DFT results

MgCdZnS₃ (magnesium cadmium zinc sulfide) in Imm2 by HSE -> ΔH_f -1.06 eV/atom